Crystal	Symmetry	System	Method	Remark	Result
cleavage of CH2CHC* into CHCHC* and H* on the Al/Cu-terminated (101) surface of θ-phase CuAl2	-	-	rev-vdW-DF2	the surface itself rearranges	dTS(C-H), breaking bond 1.55 Å; modulus of the imaginary harmonic frequency of the transition structure on a rigid slab 1179 cm-1; net Bader charge of the adsorbate at the transition state -2.61 e; E_ZPE(TS) − E_ZPE(IS) -0.19 eV
amorphous In-Zn oxide (In:Zn = 1:2)	-	O atom (bonded to 2 In and 2 Zn; 3.24 Å from the defect) at an O vacancy holding one H (charge -1; as H on metal; the missing O was bonded to 4 Zn; nearest metals Zn at 1.7 Å, Zn at 1.7 Å, Zn at 1.9 Å, Zn at 2.3 Å and Zn at 3.2 Å)	r2SCAN meta-GGA	not checked against measurements; a learned potential made the glass; it may ionize in a larger cell; metals trap two of the electrons, and in HSE06 such forms are almost never as stable as charge +1; without the cell's charged background, about 0.2 eV higher per unit of positive charge; with the core hole its sign may differ	initial-state O 1s core-level binding energy shift relative to the O average in the defect-free film 0.26 eV; initial-state chemical shift of the O 1s XPS binding energy from the same atom's defect-free value 0.23 eV
cubic gallium monophosphide (GaP)	F-43m	in shear on (111) along [1-10], other stresses relaxed	GGA-PBEsol	not checked against measurements	engineering shear strain γm corresponding to the stress maximum 28 %
zinc-blende indium monophosphide	F-43m	(S_P + Mg_In) complex, charge 0, atom: Mg with 3 P at 2.50 Å and 1 S at 2.53 Å, part of the defect	r²SCAN ΔSCF	such values missed their lab check, which had only other elements; one k-point can split like atoms by about 0.3 eV; the frozen core may make Mg's shifts 10 to 20% too large	Mg 2p XPS chemical shift vs. Mg on the In site (q = -1) 0.69 eV; Mg 2p initial-state CLS vs. Mg_In (q = -1) 0.62 eV; final-state screening term in ΔEB(Mg 2p) relative to Mg_In(q = -1) 0.07 eV
the reaction C2H4* → 2 CH2* on Al/Ru-terminated RuAl(110)	-	-	r²SCAN+rVV10//rev-vdW-DF2	not checked against measurements; the slab's lower magnetic state isn't used	reaction energy at infinite separation of the adsorbed species 0.16 eV
WF6 on wurtzite ZnO(0001) fluorinated with 5.6 nm⁻² bridging F	-	coverage 0.92 per nm², intact	r²SCAN+rVV10	the slab has an unscreened polarization field; at best metastable, as a reacted form is lower in r2SCAN+rVV10; a bond of the surface opens	net Bader charge of the adsorbate -0.18 e; adsorption-induced change in vacuum level, ΔE_vac 0.39 eV
initially bare NiSi(010) surface (Pnma, shortest axis b) at an adsorbed N coverage of 7.1 nm⁻²	-	reaction N(g) → N(surface), 1.13 nm² cell	RPBE//r²SCAN+rVV10	not checked against measurements; a rebuilt layer, which a real surface needn't reach; the starting surface has a lower form	mean ΔE_rxn from zero up to this coverage -5.60 eV
amorphous In-Zn oxide (In:Zn = 1:1)	-	O atom (bonded to 4 In; 3.99 Å from the defect) at interstitial H (charge +1; as a hydroxyl; nearest metals Zn at 2.2 Å, In at 2.6 Å, In at 2.7 Å, In at 2.7 Å and In at 2.9 Å)	HSE06 on r²SCAN geometries	such values missed their lab check; a learned potential made the glass	¹⁷O QCC (C_Q) 3.16 MHz
gas-phase abstraction Ti(CH3)2Cp2 + O → Ti(CH2)(CH3)Cp2 + OH	-	-	ωB97M-V//ωB97X-D3(BJ)	-	κ_Eckart (highest TS, 100 °C) 1; κ_Eckart (highest TS, 200 °C) 1; κ_Eckart (highest TS, 300 °C) 1; κ_Eckart (highest TS, 400 °C) 1
a-As2Se3	-	one He atom, at one cell's lowest site, centred 3.2 Å from the nearest atom of the undisturbed glass, closest contact He to As 3.24 Å	rev-vdW-DF2 on r²SCAN+rVV10 geometries	not checked against measurements; a learned potential made the glass	incorporation energy relative to the isolated gas species (negative if bound) -0.02 eV
gas-phase dissociative electron attachment e⁻ + SeMe(NEt2) → Se(NEt2) + CH3⁻	-	-	CCSD(T)//ωB97X-D3(BJ)	not checked against measurements	thermochemical onset at 0 K 2.16 eV
outward B diffusion at the Ni-terminated (100) facet of δ-Ni2Si	-	axes b < a < c, 1.9 B atoms/nm², from its most stable site up to 2.15 Å deep to that on the surface	RPBE + harmonic transition-state theory on rescaled rev-vdW-DF2 geometries and vibrations	not checked against measurements	decimal logarithm of the rate constant k in reciprocal seconds at 200 °C 0.5; decimal logarithm of the rate constant k in reciprocal seconds at 300 °C 2.7; decimal logarithm of the rate constant k in reciprocal seconds at 400 °C 4.1
cubic triniobium aluminide (Nb3Al)	Pm-3n	free-standing [110] NW (diameter 0.58 nm), 11 atoms per repeat, as Al3Nb8, 300 K, current along the wire	PBEsol on rescaled r²SCAN geometries	not checked against measurements; partly reconstructed from the ideal cut; functionals differ widely on its moments; very sensitive to the Fermi level	conductance in the ballistic limit 1.34 G₀; G_ballistic/A 0.400 ×10¹⁵ S/m²; specific ballistic conductance (G/A) divided by its bulk value 0.403; conductivity relative to bulk at the same constant relaxation time 0.213; relative contribution of the majority spin channel to the total ballistic conductance 52 %
rutile germanium(IV) oxide	-	(F_O + As_Ge) complex, charge +1, spin 1/2, about Cs symmetry, nucleus: Ge with 6 O at 1.84 to 1.93 Å, 2.84 Å from the atom with the most spin	PBEsol on HSE06 geometries	this charge is never the stable one; the isotropic part lacks core polarization	⁷³Ge Fermi contact hyperfine interaction -22.8 MHz; ⁷³Ge dipolar hyperfine constant T (A∥ = a_iso + 2T) -0.14 MHz
Ru	Fm-3m	in compression along [111], other stresses relaxed	r2SCAN meta-GGA	past the first instability in r2SCAN	lateral strain ε_lat normal to the plane containing the load axis and [1-10] at 16% longitudinal compressive strain 7.6 %
CoCp(CO)2 adsorbed on Ge(100)-(2×1), with one OH and one H on each dimer, and every OH on the same side of the row	-	coverage 0.78 per nm², reacted: CoC7H6O3 (with OH from the surface, on Ge)	HSE06-D3//r²SCAN+rVV10	not checked against measurements; other products may be lower	reactive adsorption energy from the gas (negative if exothermic) -1.04 eV
amorphous La2Si2O7	-	reaction La-O + H2S → La-SH + H-O of one molecule with one La-O bond, at one 2.43 Å bond picked as typical, with the attacked La bonded to 6 O, and the leaving O to 1 Si and 2 La at angles of 116° and 136° to the bond, in the product	r²SCAN+rVV10	a learned potential made the glass; other bonds change too; the attacked bond doesn't fully break	net Bader charge of the lanthanum atom under attack 2.19 e; q_Bader(leaving O) -1.48 e; QTAIM charge of the molecule's S atom -0.53 e; net Bader charge on the transferring H 0.53 e
aminated m-HfO2(001) carrying 3.8 μ2-NH2 and 3.8 μ2-OH per nm²	-	band of the Hf-Cl stretch of Cl bonded to Hf (the higher in wavenumber of 2 such; one mode per cell) at the reacting site after the step N-H* + HfCl4 → N-HfCl3* + HCl, 1.1 nm² cell	r²SCAN+rVV10	the product may have lower forms	bond length averaged over the stretching bonds 2.347 Å; Cartesian harmonic force constant k coupling the two atoms along their bond 12.8 eV/Å²
tetragonal hafnium(IV) silicate (HfSiO4)	I41/amd	(Si_Hf + Si_Hf) complex, charge -1, spin 1/2, about C1 symmetry, nucleus: Si with 4 O at 1.60 to 1.68 Å, part of the defect, 2.89 Å from the atom with the most spin	HSE06 hybrid DFT	this charge is never the stable one; the isotropic part lacks core polarization	isotropic part of the ²⁹Si hyperfine tensor 7.09 MHz; anisotropic ²⁹Si hyperfine constant b (A∥ = a + 2b) -1.81 MHz
Hf0.5Zr0.5O2 on Si(001) with an interfacial SiO2 layer	-	O atom (bonded to 1 H at 0.98 Å, 1 Zr at 2.25 Å and 2 Hf at 2.27 Å; bonded to the added H; 4.4 Å into the amorphous Hf0.5Zr0.5O2 from the SiO2/Hf0.5Zr0.5O2 interface nearest the channel's upper face) at interstitial H (charge +1; 4.9 Å into the amorphous Hf0.5Zr0.5O2 from the SiO2/Hf0.5Zr0.5O2 interface nearest the channel's upper face) in a stack	r²SCAN ΔSCF on HSE06 geometries	atoms' shifts narrowly missed their lab check; one small model of the interface; a final state kept from drawing electrons into an empty level; without the defect, a final state kept from drawing electrons into an empty level	ΔEB(O 1s) relative to the same atom in the defect-free system 2.20 eV
(101) surface of α-cristobalite SiO2 with a single-silanol density of 4.9 nm⁻²	-	C atom (in C2H6O2Sb; bonded to 2 H, O and C) of the adsorbed product of the step O-Sb(OEt)2* + H2O → O-Sb(OH)(OEt)* + EtOH (earlier: Sb(OEt)3 binds at O-H and loses OEt as EtOH), coverage 0.61 per nm²	r²SCAN ΔSCF on r²SCAN+rVV10 geometries	its lab check passed, but had no case like this; the product may have lower forms; less sure, as electrons probably drifted into a level that the hole pulls down	C 1s core ionization energy (relative to the vacuum level of the surface with no adsorbate, calibrated using one experimental peak) 292.31 eV
excess Ga atom in non-crystalline La2Si2O7	-	charge +3, Fermi level at mid-gap, mean over cells' lowest sites	HSE06 on r²SCAN geometries	not checked against measurements; a learned potential made the glass	E_sol (ref. free Ga atom) -3.51 eV
monoclinic zirconium(IV) oxide	-	Ga_Zr center, net spin 2 μB at charge +1 and 1 μB at charge 0, in a metastable form at charge 0	DD-r²SCAN	the same atoms are lower as another defect; the host also self-traps holes; such values missed their lab check	vertical optical ionization energy, hole to the valence band, initial charge state +1 2.54 eV
SiH3SiH2 adsorbed on Si-terminated TaSi2(10-12) precovered with 9.2 Cl per nm²	-	1.53 nm² cell	RPBE//rev-vdW-DF2	the same calculation in rev-vdW-DF2 missed its lab check on clean surfaces; the surface itself rearranges; the layer rearranges into a higher form than its reference, and a lower one may exist; the layer has a lower arrangement that the search missed; may include a further rebuilding of the surface; the layer is metastable	formation energy relative to SiH4(g) and H2(g) 1.62 eV
SiH4* dissociation into SiH3* + H* on the Mo(321) surface at an acac coverage of 1.8 nm⁻²	-	1.67 nm² cell, acac: acetylacetonate	harmonic transition-state theory on optB88-vdW//rev-vdW-DF2	the same calculation in rev-vdW-DF2 missed its lab check on clean surfaces' barriers; the layer has a lower arrangement that the search missed	log10 kb (s⁻¹ per site, unit coverages) at 300 °C -2.1; log10 of the reactive sticking coefficient at 300 °C, neglecting site blocking by the layer 0.0
the reaction HI* → H* + I* on Si-terminated tetragonal WSi2(112) precovered with 4.8 Cl per nm²	-	1.24 nm² cell	harmonic transition-state theory on r²SCAN+rVV10//rev-vdW-DF2	the same calculation in rev-vdW-DF2 missed its lab check on clean surfaces' barriers; any barrier to entering the layer is left out	log10 of the reactive sticking coefficient at 300 °C, neglecting site blocking by the layer -3.8
hexagonal La2O3(0001) hydroxylated to 10.0 OH groups/nm²	-	C atom (in C6H18N3Ti; bonded to 3 H and N; one of 6 alike) of the adsorbed product of the step O-H* + Ti(NMe2)4 → O-Ti(NMe2)3* + HNMe2, coverage 0.83 per nm²	r²SCAN on r²SCAN+rVV10 geometries	one of several forms of this termination; the surface is metastable, as it has a lower form; the product may have lower forms	Q_Bader of C (ground state) 0.42 e; spread of the C 1s initial-state shifts across like atoms (highest minus lowest) 0.42 eV
amorphous AlF3	-	ligand transfer F* + SiHCl(CH3)2 → Cl* + SiHF(CH3)2, which hands Cl to a top Al atom (originally bonded to 5 F), 1.39 nm² cell	rev-vdW-DF2//r²SCAN+rVV10	not checked against measurements; one site of one small amorphous model	relative energy of the most stable bound configuration found, referenced to the separated reactants -1.35 eV; ΔE_reaction, most strongly bound state found to noninteracting products 1.31 eV
gas-phase reaction TiHF3 + H2 → TiH2F2 + HF	-	-	collision-limit rate theory on r²SCAN-D4//ωB97X-D3(BJ)	the same calculation in ωB97M-V missed its lab check on rates; no saddle was found, and the real rate may be far lower	log10 of an upper bound on the high-pressure-limit rate coefficient in cm³ molecule⁻¹ s⁻¹ at 100 °C -39.3; log10 of an upper bound on the high-pressure-limit rate coefficient in cm³ molecule⁻¹ s⁻¹ at 200 °C -32.6; log10 of an upper bound on the high-pressure-limit rate coefficient in cm³ molecule⁻¹ s⁻¹ at 300 °C -28.3; log10 of an upper bound on the high-pressure-limit rate coefficient in cm³ molecule⁻¹ s⁻¹ at 400 °C -25.3
In-Ga-Zn oxide (amorphous, 5:1:3 metal atomic ratio)	-	Zn atom (bonded to 4 O; 3.68 Å from the defect) at interstitial H (charge -1; as H on metal; nearest metals Zn at 1.7 Å, In at 1.9 Å, Zn at 2.6 Å, In at 3.2 Å and In at 3.3 Å)	HSE06 on r²SCAN geometries	such values missed their lab check; a learned potential made the glass; usually not the lowest form at this charge; includes a lasting rearrangement of the glass	zinc-67 quadrupolar coupling C_Q 21.9 MHz
cubic zinc telluride (ZnTe)	F-43m	Na_i at the core of the undissociated screw dislocation, Burgers vector 1/2⟨110⟩, line along ⟨110⟩, lowest core structure found, one defect per 17.3 Å of line	r2SCAN meta-GGA	this method missed its lab check in Si; the core shifts or is rebuilt, so it depends on the defects' spacing	defect–dislocation binding energy for q = +1, positive for attraction 0.61 eV
amorphous In-Ga-Zn oxide (In:Ga:Zn = 1:2:1)	-	Ga atom (bonded to 5 O; 3.70 Å from the defect) at interstitial H (charge -1; as a hydroxyl; nearest metals Zn at 2.2 Å, Ga at 2.2 Å, In at 2.7 Å, Zn at 2.8 Å and Ga at 3.1 Å)	HSE06 on r²SCAN geometries	such values missed their lab check; a learned potential made the glass; metals trap two of the electrons, and in HSE06 such forms are almost never as stable as charge +1	⁷¹Ga quadrupolar coupling constant C_Q 20.0 MHz